Within LDA, a neutral Ge vacancy (site 1 of 4) in ordered Si₀.₅Ge₀.₅ in No. 146 (cell size N_atoms = 48) is found to have a calculated highest occupied to lowest unoccupied eigenvalue gap of 0.000 eV.
Within LDA, In7As5Sb2 in Cm is found to have a calculated highest occupied to lowest unoccupied eigenvalue gap of 0.000 eV.
Within r²SCAN-L, a neutral Al self-interstitial in Ga₃Al₃As₄Sb₂ in No. 25 (cell size N_atoms = 24) is found to have a calculated highest occupied to lowest unoccupied eigenvalue gap of 0.000 eV.
A neutral Cl vacancy (next to 1 Mn) in NaTl2MnCl6 in I4/m (30-atom cell) was studied in r²SCAN50, where its calculated highest occupied to lowest unoccupied eigenvalue gap equals 3.815 eV, its total magnetic moment per cell equals 13 Bohr magnetons and its highest spin moment of any atom equals 4.591 Bohr magnetons.
Within HSE, substitutional Bi on the Se site (6-fold site) in BaCu₄Se₃ in No. 63 (1-in-12 replacement) is found to have a calculated highest occupied to lowest unoccupied eigenvalue gap of 0.000 eV.
Substitutional Bi on the Se site (next to 3 Hf) in ordered Hf₀.₇₅Zr₀.₂₅SSe in No. 10 (1-in-8 replacement) was studied in r²SCAN, where its calculated highest occupied to lowest unoccupied eigenvalue gap equals 0.000 eV.
Within MS-B86bl, BC8 elemental silicon is found to have a calculated highest occupied to lowest unoccupied eigenvalue gap of 0.000 eV.
Within GGA-PBEsol, a neutral Mo vacancy in VWMoMn in No. 216 (cell size N_atoms = 32) is found to have a calculated highest occupied to lowest unoccupied eigenvalue gap of 0.000 eV.
A neutral P vacancy (site 2 of 4) in ordered AlP₀.₇₅As₀.₂₅ in No. 38 (cell size N_atoms = 32) was studied in HSE, where its calculated highest occupied to lowest unoccupied eigenvalue gap equals 0.000 eV.
A neutral Y vacancy (6-fold site) in Y₃VO₇ in No. 20 (cell size N_atoms = 44) was studied in WC, where its calculated highest occupied to lowest unoccupied eigenvalue gap equals 0.466 eV.
Within r²SCAN, Sn substituting for Sb (next to 4 Ga) in InGa4As2Sb3 in I-4m2 (1 in 15) is found to have a calculated highest occupied to lowest unoccupied eigenvalue gap of 0.000 eV.
A neutral Tl vacancy in Li₂TlAlSe₄ in No. 82 (cell size N_atoms = 40) was studied in r²SCAN0, where its calculated highest occupied to lowest unoccupied eigenvalue gap equals 1.892 eV, its total magnetic moment per cell equals 1 Bohr magnetons and its highest spin moment of any atom equals 0.287 Bohr magnetons.
Substitutional As on the Cu site in stannite copper cadmium tin selenide in No. 121 (x_As = 12.5%) was studied in r²SCAN (remark: doubtful: the cell's symmetry or starting geometry may have kept it from a lower structure), where its calculated highest occupied to lowest unoccupied eigenvalue gap equals 0.000 eV.
A neutral O vacancy (site 1 of 4) in Na₂SVO₄F₃ in No. 2 (cell size N_atoms = 44) was studied in CAM-B3LYP, where its calculated highest occupied to lowest unoccupied eigenvalue gap equals 6.804 eV, its total magnetic moment per cell equals 8 Bohr magnetons and its highest spin moment of any atom equals 1.639 Bohr magnetons.
Within DD-r²SCANH, substitutional Sb on the Mg site in BaMgSiS₄ in No. 11 (1-in-4 replacement) is found to have a calculated highest occupied to lowest unoccupied eigenvalue gap of 2.190 eV, a total magnetic moment per cell of 1 Bohr magnetons and a highest spin moment of any atom of 0.367 Bohr magnetons.
Within HSE, a neutral Sb vacancy in K₂NaSbO₄ in No. 82 (cell size N_atoms = 32) is found to have a calculated highest occupied to lowest unoccupied eigenvalue gap of 1.707 eV, a total magnetic moment per cell of 5 Bohr magnetons and a highest spin moment of any atom of 1.204 Bohr magnetons.